Simulation summary

At the r²SCAN+rVV10 with HSE06 band edges level, Fe on Bi's site in Bi2TeS2 [R3m] (site 3a at 0 0 0) shows a (0/-) defect level above the top of the valence band of 0.88 eV and a (0/-) defect level below the bottom of the conduction band of 0.27 eV.

At the hybrid DFT (HSE06) level, LiOH [P4/nmm] shows a calculated Eg (monolayer) of 5.46 eV.